First-principles data

zinc-blende GaN (F-43m)
functional: revPBE
computed minimum direct energy gap: 1.767 eV
experiment: band gap 3.3 eV (zincblende, direct)

Ba1 Ge2 O7 Zr1 (Imma)
functional: DFT-PBEsol
formation enthalpy: -2.36 eV per atom

CuSe (copper(II) selenide) (P4/nmm)
functional: rev-vdW-DF2
product of resistivity and electron mean free path in the ab plane: 10.06 10⁻¹⁶ Ω m²
ρ_0λ along c: 11.98 10⁻¹⁶ Ω m²

In8HfSiO16 (P-1), at 6 GPa
functional: DFT-PBEsol
cell volume per atom: 12.6 A^3/atom

Bi2Te3 (bismuth telluride), nanosheet
functional: SevenNet-l3i5 (machine-learned potential)
mean 2D Young's modulus: 33.35 N/m

Ge2 Ir1 Ni1 Pd2 (P-4m2), [001] axis strained uniaxially by +0.8%
functional: DFT-PBE
mean lateral strain ε_lat: -0.300 %

Cd1 Mg3 O4 (Pm-3m), at 4.5 gigapascals
functional: DFT-PBEsol
remark: without LO-TO splitting
top zone-centre optical mode: 594 cm⁻¹

Co3 Pb2 S2 (R-3m)
functional: SevenNet-l3i5 (machine-learned potential)
B_0: 80 GPa

FeB-type TiSi (Pnma), +3% uniaxial strain along [100]
functional: PET-MAD-S 1.6 (machine-learned potential)
cell volume per atom: 15.0 A^3/atom

TiSiO4 (titanium orthosilicate) (C2), (001) in-plane biaxial strain of +1.5%, no out-of-plane cell relaxation
functional: PET-OMat-S (machine-learned potential)
total energy per atom referenced to zero strain: 7.139 meV/atom
average in-plane normal stress (+ tensile, − compressive): 3.547 GPa

Al4 Mg3 (C2/m), -1% (001) biaxial strain
functional: DFT-r2SCAN
total DOS at the Fermi energy: 0.369 states/eV per atom

As2 Eu1 Pd1 Pt1 (P4/nmm), -1.5% (001) biaxial strain
functional: DFT-PBE
a-axis lattice constant: 4.420 Å
unit-cell parameter c: 10.09 Å
mass density: 10.17 g cm⁻³
mean NN distance: 2.675 Å
shortest bond length from Pd to its first coordination sphere: 2.456 Å
largest Pd–ligand distance in the first coordination shell: 2.548 Å

CuAu-I ordered InGaAs2 (P-4m2), -1.5% biaxial strain in the (001) plane
functional: PET-MAD-S 1.6 (machine-learned potential)
softest optical mode frequency at q = 0 (negative if unstable): 65.05 cm⁻¹

Al1 As1 In1 P1 (R3m), -1.5% (0001) biaxial strain
functional: PBE0@PBE
computed minimum direct energy gap: 2.144 eV

K4 S4 Sn1 (P-43m)
functional: PET-MAD-S 1.6 (machine-learned potential)
B_0: 20 GPa

Ag1 Al1 (R-3m), +1.2% (0001) biaxial strain
functional: DFT (LDA)
cell volume per atom: 16.1 A^3/atom